crystal; symmetry; theory; volume [A^3/atom]
YNiBi; P6_3/mmc, #194; GGA-PBEsol; 22